DFT results

Crystal  Case  Theory  Result
Cl-terminated Si(001)-(2×1) stepped surface whose SB step edges are rebonded  reaction H2(g) + Cl* → H* + HCl(g) (exchange with a surface group; the two bonds swap partners) at a surface Si atom that is rebonded to a step, cell cross-section 4.73 nm² parallel to the surface  r²SCAN+rVV10  ZPE contribution to the surface reaction barrier Ea, referenced to the adsorbed reactant 0.02 eV; ZPE correction to the transition state energy, referenced to the separated reactants 0.08 eV; zero-point vibrational energy (ZPVE) correction to the adsorption energy of the reactant before it reacts 0.07 eV; ΔE_ZPE of the overall reaction, from separated reactants to separated products 0.08 eV
α-cristobalite SiO2(101) surface with a single-silanol density of 4.9 nm⁻²  reaction O-BCl2* + NH3 → O-BCl(NH2)* + HCl (co-reactant's ligand exchange; following O-H* + BCl3 → O-BCl2* + HCl; the grafted B is bonded to one O of the surface), cell cross-section 1.63 nm² parallel to the surface  r²SCAN+rVV10  ZPE contribution to the surface reaction barrier Ea, referenced to the adsorbed reactant -0.07 eV; ZPE correction to the transition state energy, referenced to the separated reactants 0.11 eV; zero-point vibrational energy (ZPVE) correction to the adsorption energy of the reactant before it reacts 0.19 eV